DFT (r2SCAN) gives Ba4PdAg3 (space group Pmm2) a reflectance at 450 nm of 42 %, a reflectance at 550 nm of 47 %, a reflectance at 633 nm of 48 % and a reflectance at 650 nm of 49 %.
DFT (r2SCAN) predicts that Sc1 Si1 Zn1 (space group P6$_3$/mmc) has a reflectance at 450 nm of 50 %, a reflectance at 550 nm of 52 %, a reflectance at 633 nm of 53 % and a reflectance at 650 nm of 54 %.
DFT (r2SCAN) predicts that Mo1 P4 (space group C2/c) has a reflectance at 450 nm of 42 %, a reflectance at 550 nm of 43 %, a reflectance at 633 nm of 46 % and a reflectance at 650 nm of 46 %.
DFT (r2SCAN) gives La3 Pd2 Sn3 (space group Cmcm) a reflectance at 450 nm of 44 %, a reflectance at 550 nm of 47 %, a reflectance at 633 nm of 49 % and a reflectance at 650 nm of 49 %.
DFT (r2SCAN) predicts that Au4 In1 Mg2 Y1 (space group R-3m) has a reflectance at 450 nm of 71 %, a reflectance at 550 nm of 63 %, a reflectance at 633 nm of 64 % and a reflectance at 650 nm of 65 %.
DFT (r2SCAN) gives Au2 Pd5 Pt1 (space group Pbam) a reflectance at 450 nm of 63 %, a reflectance at 550 nm of 66 %, a reflectance at 633 nm of 70 % and a reflectance at 650 nm of 71 %.
DFT (r2SCAN) predicts that BaAgAu4Sn2 (space group R-3m) has a reflectance at 450 nm of 58 %, a reflectance at 550 nm of 62 %, a reflectance at 633 nm of 68 % and a reflectance at 650 nm of 69 %.
DFT (r2SCAN) predicts that Au1 Ba2 Pt2 (space group C2/c) has a reflectance at 450 nm of 41 %, a reflectance at 550 nm of 43 %, a reflectance at 633 nm of 44 % and a reflectance at 650 nm of 44 %.
DFT (r2SCAN) gives Ba1 Ca2 Ni1 Sr1 (space group P4/mmm) a reflectance at 450 nm of 55 %, a reflectance at 550 nm of 48 %, a reflectance at 633 nm of 52 % and a reflectance at 650 nm of 54 %.
DFT (r2SCAN) predicts that Mg1 Pd1 Zn1 (space group Imma) has a reflectance at 450 nm of 57 %, a reflectance at 550 nm of 68 %, a reflectance at 633 nm of 69 % and a reflectance at 650 nm of 69 %.
DFT (r2SCAN) gives Ge2 Pd4 Sc3 Si2 (space group Immm) a reflectance at 450 nm of 49 %, a reflectance at 550 nm of 49 %, a reflectance at 633 nm of 49 % and a reflectance at 650 nm of 49 %.
DFT (r2SCAN) gives Y5Hf3N8 (space group R-3m) a reflectance at 450 nm of 12 %, a reflectance at 550 nm of 6 %, a reflectance at 633 nm of 74 % and a reflectance at 650 nm of 78 %.
DFT (r2SCAN) gives Mg2 Ni1 Pd1 (space group P4/mmm) a reflectance at 450 nm of 52 %, a reflectance at 550 nm of 57 %, a reflectance at 633 nm of 61 % and a reflectance at 650 nm of 62 %.
DFT (r2SCAN) predicts that Cu1 Se2 Zn1 (space group Pmn2$_1$) has a reflectance at 450 nm of 10 %, a reflectance at 550 nm of 4 %, a reflectance at 633 nm of 25 % and a reflectance at 650 nm of 32 %.
DFT (r2SCAN) gives AuCu3-type YPd$_3$ a reflectance at 450 nm of 60 %, a reflectance at 550 nm of 49 %, a reflectance at 633 nm of 43 % and a reflectance at 650 nm of 41 %.
DFT (r2SCAN) predicts that Ge2 In3 Pt1 Sc3 (space group P-62m) has a reflectance at 450 nm of 53 %, a reflectance at 550 nm of 53 %, a reflectance at 633 nm of 51 % and a reflectance at 650 nm of 51 %.
DFT (r2SCAN) predicts that Co3 Zn5 (space group Cmmm) has a reflectance at 450 nm of 48 %, a reflectance at 550 nm of 46 %, a reflectance at 633 nm of 45 % and a reflectance at 650 nm of 45 %.
DFT (r2SCAN) gives CaRh2PdC (space group P4/mmm) a reflectance at 450 nm of 46 %, a reflectance at 550 nm of 54 %, a reflectance at 633 nm of 56 % and a reflectance at 650 nm of 57 %.
DFT (r2SCAN) gives B1 Pt1 (space group P-3m1) a reflectance at 450 nm of 49 %, a reflectance at 550 nm of 54 %, a reflectance at 633 nm of 53 % and a reflectance at 650 nm of 53 %.
DFT (r2SCAN) predicts that Mg2RhIn2 (space group Ibam) has a reflectance at 450 nm of 63 %, a reflectance at 550 nm of 68 %, a reflectance at 633 nm of 66 % and a reflectance at 650 nm of 67 %.
DFT (r2SCAN) predicts that Mg11 Pt1 Y1 (space group C2/m) has a reflectance at 450 nm of 72 %, a reflectance at 550 nm of 69 %, a reflectance at 633 nm of 71 % and a reflectance at 650 nm of 72 %.
DFT (r2SCAN) gives Zr2NiC (space group Cmcm) a reflectance at 450 nm of 49 %, a reflectance at 550 nm of 52 %, a reflectance at 633 nm of 50 % and a reflectance at 650 nm of 50 %.
DFT (r2SCAN) gives CaPd9Bi2 (space group P4/mmm) a reflectance at 450 nm of 61 %, a reflectance at 550 nm of 64 %, a reflectance at 633 nm of 62 % and a reflectance at 650 nm of 62 %.
DFT (r2SCAN) gives Al1 Mn3 Ti4 (space group P4/mmm) a reflectance at 450 nm of 54 %, a reflectance at 550 nm of 55 %, a reflectance at 633 nm of 54 % and a reflectance at 650 nm of 54 %.
DFT (r2SCAN) predicts that Pd1 Pt6 Ti1 (space group P4/mmm) has a reflectance at 450 nm of 72 %, a reflectance at 550 nm of 71 %, a reflectance at 633 nm of 72 % and a reflectance at 650 nm of 71 %.
DFT (r2SCAN) gives Ca3 In12 Sc1 (space group P4/mmm) a reflectance at 450 nm of 75 %, a reflectance at 550 nm of 80 %, a reflectance at 633 nm of 81 % and a reflectance at 650 nm of 81 %.
DFT (r2SCAN) predicts that Sc3Hf4 (space group P63/m) has a reflectance at 450 nm of 55 %, a reflectance at 550 nm of 55 %, a reflectance at 633 nm of 51 % and a reflectance at 650 nm of 51 %.
r2SCAN+rVV10 gives Ba3 Mg2 P4 (space group C2/m) a reflectance at 450 nm of 35 %, a reflectance at 550 nm of 33 %, a reflectance at 633 nm of 31 % and a reflectance at 650 nm of 31 %.
DFT (r2SCAN) predicts that Al1 Nb14 Ti1 (space group P4/mmm) has a reflectance at 450 nm of 54 %, a reflectance at 550 nm of 56 %, a reflectance at 633 nm of 65 % and a reflectance at 650 nm of 67 %.
DFT (r2SCAN) gives hcp Ho a reflectance at 450 nm of 54 %, a reflectance at 550 nm of 54 %, a reflectance at 633 nm of 52 % and a reflectance at 650 nm of 52 %.
r2SCAN+rVV10 predicts that CaInGaBi (space group Pmmm) has a reflectance at 450 nm of 70 %, a reflectance at 550 nm of 73 %, a reflectance at 633 nm of 74 % and a reflectance at 650 nm of 74 %.
DFT (r2SCAN) gives Ba3Sr3Au4 (space group Amm2) a reflectance at 450 nm of 59 %, a reflectance at 550 nm of 66 %, a reflectance at 633 nm of 63 % and a reflectance at 650 nm of 64 %.